DFT results

crystal & symmetry & method & wavelength (dip in reflectance) [nm] & reflectance (dip in reflectance) [%] \\
\hline
HoRhGe & Pnma & r²SCAN & 650 & 42 \\